First-principles data

DFT (r2SCAN) gives Gd on C's site in 4H-SiC (P63mc) (on the 2a site with 4 Si neighbours at a mean 1.89 Å) a shortest Gd–C separation, defect charge -1 of 2.43 Å and a magnitude of the Gd displacement from its lattice site for defect charge -1 of 0.93 Å.

DFT (r2SCAN) predicts that Gd on C's site in C (Fd-3m) (remark: this charge state isn't settled) has a shortest Gd–C separation, defect charge +1 of 1.93 Å and a magnitude of the Gd displacement from its lattice site for defect charge +1 of 0.30 Å.